First-principles data

the reaction Ru(cyclo[CH2CHCHCHCHCH])(CO)3* → Ru(CO)3* + cyclo[CH2CHCHCHCHCH]* on Ru(10-15) by optB88-vdW//rev-vdW-DF2 (remark: the same calculation in rev-vdW-DF2 missed its lab check) → activation energy from the adsorbed reactant 0.32 eV
oxygen vacancy in amorphous InGaZnO₄ (cooling rate 270 K/ps), 168-atom model no. 6, EF = E_CBM, chemical potential from ½O₂ by DD-PBE0 (remark: a learned potential made the glass; not checked against measurements) → defect formation energy at the lowest-energy site, q = +2 2.79 eV, defect formation energy at the lowest-energy site, q = 0 2.36 eV
amorphous SiO₂ surface model (OH coverage = 4.1 nm⁻²), band of the scissor of SiH2 bonded to I and O (one mode per cell) at the reacting site after the step O-H* + SiH2I2 → O-SiH2I* + HI, 1.5 nm² per periodic cell by PBEsol (remark: such values missed their lab check in r2SCAN+rVV10; one small patch, and a learned potential made the glass; the product may have lower forms) → harmonic frequency 908 cm-1
pristine (1̄11) facet of m-HfO₂, C atom (in C3H9Si; bonded to 3 H and Si; one of 3 alike) of reacted SiMe3(NHSiMe3) (split into C3H9Si (on O) and C3H10NSi (on Hf)), coverage = 0.76/nm2 by PBEsol ΔSCF on r²SCAN+rVV10 geometries (remark: not checked against measurements; other products may be lower) → core-level C 1s binding-energy shift (relative to C bonded to 3 H and Si in gaseous SiMe3(NHSiMe3)) -0.13 eV
Si(110) covered with hydrogen except at the reacting site, band of the Si-H stretch of SiH bonded to Si (one mode per cell) at the reacting site after the step SiH2CH3* → SiH* + CH4(g) (at two bonded surface atoms (Si-SiH2CH3 and Si-H)), 1.3 nm² per periodic cell by rev-vdW-DF2 (remark: not checked against measurements; the product may have lower forms) → out-of-plane IR intensity per cell 6.0 km/mol
*NH₃ + *O → *NH₂ + *OH on Mo(321) by harmonic transition-state theory on r²SCAN+rVV10//rev-vdW-DF2 (remark: the same calculation in rev-vdW-DF2 missed its lab check on barriers) → 300 °C reverse rate constant per site at unit coverages, log10(k/s⁻¹) 2.8